Task: estimate the DFT-PBEsol result for chalcopyrite MgSiP2 (I-42d, tetragonal) ([110] axis strained uniaxially by -2%).
Answer: ΔE vs. the undeformed cell 1.898 meV atom⁻¹ and axial stress under uniaxial loading (tensile positive) -1.481 GPa

Task: estimate the vdW-DF-C09 result for BaS3 (P-421m) (+0.5% biaxial strain in the (001) plane).
Answer: ΔE vs. the undeformed cell 0.341 meV atom⁻¹ and ⟨σ_∥⟩ (tension positive) 0.448 GPa

Q: What does DFT-r2SCAN give for K2SrSnS4 (I-42m, tetragonal) (-3% (001) biaxial strain)?
A: The ΔE vs. the undeformed cell is 8.634 meV atom⁻¹ and the ⟨σ_∥⟩ (tension positive) is -1.826 GPa.

Task: estimate the PET-OMAD-S (machine-learned potential) result for ordered PbS0.4Se0.6 (I4/mmm, tetragonal) (+3% (001) biaxial strain).
Answer: ΔE vs. the undeformed cell 18.83 meV atom⁻¹ and ⟨σ_∥⟩ (tension positive) 3.405 GPa

Q: What does rSCAN give for rocksaline MgMoN2 (-1.5% (10-10) biaxial strain)?
A: The ΔE vs. the undeformed cell is 8.561 meV atom⁻¹ and the ⟨σ_∥⟩ (tension positive) is -9.636 GPa.

Task: estimate the DFT-PBEsol result for ordered Mg0.5Cd0.25Zn0.25Te (P-4m2, tetragonal) (+3% (110) biaxial strain).
Answer: ΔE vs. the undeformed cell 6.839 meV atom⁻¹ and ⟨σ_∥⟩ (tension positive) 1.129 GPa

Task: estimate the DFT-r2SCAN result for rock-salt MgSe ([111] axis strained uniaxially by -3%).
Answer: ΔE vs. the undeformed cell 6.805 meV atom⁻¹ and axial stress under uniaxial loading (tensile positive) -3.522 GPa

Task: estimate the Stillinger-Weber (force field) result for ordered Hg0.25Zn0.5Cd0.25S0.25Se0.75 (Cm, monoclinic) (-0.75% (001) biaxial strain).
Answer: ΔE vs. the undeformed cell 0.882 meV atom⁻¹ and ⟨σ_∥⟩ (tension positive) -0.768 GPa

Q: What does r2SCAN+D3(BJ) give for ordered In0.25Ga0.75P (P3m1, trigonal) (-3.6% (10-10) biaxial strain)?
A: The ΔE vs. the undeformed cell is 32.98 meV atom⁻¹ and the ⟨σ_∥⟩ (tension positive) is -7.143 GPa.

Task: estimate the PET-OMAD-S+D3(BJ) (machine-learned potential) result for Sc2InGaN4 (P2/m) (+2.4% biaxial strain in the (001) plane, other dimensions held).
Answer: ΔE vs. the undeformed cell 18.80 meV atom⁻¹ and ⟨σ_∥⟩ (tension positive) 10.99 GPa

Task: estimate the r2SCAN+D3(BJ) result for Mo3S3Se2Te (Cm, monoclinic) (+1.5% (001) biaxial strain, out-of-plane dimension fixed).
Answer: ΔE vs. the undeformed cell 6.605 meV atom⁻¹ and ⟨σ_∥⟩ (tension positive) 3.408 GPa

Q: What does SevenNet-l3i5 (machine-learned potential) give for 10H-ZnS (-2.4% (0001) biaxial strain)?
A: The ΔE vs. the undeformed cell is 10.56 meV atom⁻¹ and the ⟨σ_∥⟩ (tension positive) is -3.588 GPa.

Task: estimate the MS1 result for ordered MgHf0.5Zr0.5N2 (P2/m, monoclinic) (+3.6% (010) biaxial strain, out-of-plane dimension fixed).
Answer: ΔE vs. the undeformed cell 38.52 meV atom⁻¹ and ⟨σ_∥⟩ (tension positive) 14.64 GPa

Q: What does optB88-vdW give for SiO2 (C222_1, orthorhombic) ([001] axis strained uniaxially by +4.5%) (remark: doubtful: the cell's symmetry or starting geometry may have kept it from a lower structure)?
A: The ΔE vs. the undeformed cell is 9.830 meV atom⁻¹ and the axial stress under uniaxial loading (tensile positive) is 0.726 GPa.

Task: estimate the GFN1-xTB (tight binding) result for PtS (P4_2/mmc, tetragonal) ([100] axis strained uniaxially by -1%).
Answer: ΔE vs. the undeformed cell 0.365 meV atom⁻¹ and axial stress under uniaxial loading (tensile positive) -0.603 GPa

Task: estimate the MACE-MPA-0 (machine-learned potential) result for epsilon-Cu3Sn (Pmmn, orthorhombic) (+1.5% [010]/[100] shear strain).
Answer: ΔE vs. the undeformed cell 0.410 meV atom⁻¹ and shearing stress 0.607 GPa

Task: estimate the DFT (LDA) result for ordered Sc0.75In0.25N (P4/mmm, tetragonal) ([001] axis strained uniaxially by +0.5%).
Answer: ΔE vs. the undeformed cell 0.259 meV atom⁻¹ and axial stress under uniaxial loading (tensile positive) 1.529 GPa

Q: What does DFT-PBEsol give for wurtzite GaP (P63mc) (-1.5% biaxial strain in the (11-20) plane)?
A: The ΔE vs. the undeformed cell is 5.793 meV atom⁻¹ and the ⟨σ_∥⟩ (tension positive) is -2.865 GPa.

Q: What does DFT-r2SCAN give for K2LiScI2Br4 (I4/m, tetragonal) (+1.5% (110) biaxial strain)?
A: The ΔE vs. the undeformed cell is 1.421 meV atom⁻¹ and the ⟨σ_∥⟩ (tension positive) is 0.456 GPa.

Q: What does SevenNet-0 (machine-learned potential) give for ordered Mg0.25Cd0.25Zn0.5O (Cmmm, orthorhombic) (+0.75% [010]/[001] shear strain)?
A: The ΔE vs. the undeformed cell is 0.062 meV atom⁻¹ and the shearing stress is 0.255 GPa.

Q: What does DFT-r2SCAN give for ordered Si0.5Ge0.5 (P4_322, tetragonal) ([001] axis strained uniaxially by +1.2%)?
A: The ΔE vs. the undeformed cell is 1.091 meV atom⁻¹ and the axial stress under uniaxial loading (tensile positive) is 1.468 GPa.

Task: estimate the PET-OMat-S (machine-learned potential) result for ordered Ga1.5Al0.5NP (P3m1, trigonal) ([11-20] axis strained uniaxially by +0.75%).
Answer: ΔE vs. the undeformed cell 0.353 meV atom⁻¹ and axial stress under uniaxial loading (tensile positive) 1.008 GPa

Task: estimate the DFT-r2SCAN result for Si (C2/m, monoclinic) (+2% uniaxial deformation along [100], cell otherwise fixed).
Answer: ΔE vs. the undeformed cell 3.911 meV atom⁻¹ and axial stress under uniaxial loading (tensile positive) 2.980 GPa

Q: What does optB88-vdW give for bismuthinite (Bi2S3) (Pnma) (-2.4% uniaxial strain along [001])?
A: The ΔE vs. the undeformed cell is 2.641 meV atom⁻¹ and the axial stress under uniaxial loading (tensile positive) is -1.350 GPa.